Crystal  Symmetry  Theory  Remark  E_mix (ref. Ru₂Ge₃ and Ru₂Si₃, both P4̄c2) [meV/atom]
Ge3 Ru8 Si9  C2, #5  DFT-r2SCAN  doubtful: the cell and its end members may not have kept one structure  19.94